Calculated properties

| Crystal | Space group | Case | Functional | Remark | Result |
|---|---|---|---|---|---|
| MgO | - | V_Mg–V_O center, charge 0, atom: Mg with 6 O at 1.98 to 2.12 Å, 4.2 Å from the defect | HSE06 ΔSCF on r2SCAN geometries | such values missed their lab check, which had only other elements; the frozen core may make Mg's shifts 10 to 20% too large | Mg 2p core-level shift (CLS) referenced to the ideal bulk crystal -0.46 eV |
| α-quartz SiO₂ | P3₂21, No. 154 | Mg_Si–S_O center, charge -2, atom: Mg with 3 O at 1.86 to 1.89 Å and 1 S at 2.37 Å, part of the defect | PBEsol ΔSCF on r2SCAN geometries | such values missed their lab check, which had only other elements; the frozen core may make Mg's shifts 10 to 20% too large | Mg 2p core-level shift with respect to Mg_Si in the -2 charge state 0.29 eV |
| ZnGaInO₄ | P2/m, No. 10 | Mg_Zn–Zn_Ga center, Ga and Zn ordered in rows, charge -1, atom: Mg with 5 O at 1.94 to 2.12 Å, part of the defect | PBEsol ΔSCF on r2SCAN geometries | such values missed their lab check, which had only other elements; the frozen core may make Mg's shifts 10 to 20% too large | Mg 2p core-level shift with respect to Mg_Zn in the 0 charge state -0.53 eV |
| 4H-SiC | - | Mg_Si–Cᵢ center, 4H polytype, charge 0, on the Si site with 4 C at 1.88 to 1.89 Å and the C site with 4 Si at 1.88 to 1.90 Å, atom: Mg with 5 C at 2.03 to 2.26 Å, part of the defect | r2SCAN ΔSCF | such values missed their lab check, which had only other elements; the frozen core may make Mg's shifts 10 to 20% too large | Mg 2p core-level shift with respect to Mg_Si in the -2 charge state 1.39 eV; initial-state term of ΔEB(Mg 2p) (reference: Mg on the Si site, defect charge -2) 1.38 eV; Mg 2p XPS shift due to final-state effects (referenced to magnesium substituting for silicon in the -2 charge state) 0.01 eV |